(101) body-centered tetragonal Ga surface, film thickness 9.5 Å by HSE (remark: doubtful) → DOS within ~0.2 eV of E_F 0.267 states/eV per atom